Crystal  System  Theory  Result
gaseous Zr(OMe)4(OMe2)  name: (dimethyl ether)tetramethoxozirconium  ωB97X-D3(BJ)  shortest Zr-O distance (center to ligand) 1.933 Å; longest Zr-O distance (center to ligand) 2.410 Å; smallest O-Zr-O angle 78 degrees; largest O-Zr-O angle 175 degrees
gaseous Zr(OMe)4(NCMe)⁻  doublet, rearranged, anion of: (acetonitrile)tetramethoxozirconium  ωB97X-D3(BJ)  shortest Zr-O distance 2.004 Å; Zr-N distance 2.324 Å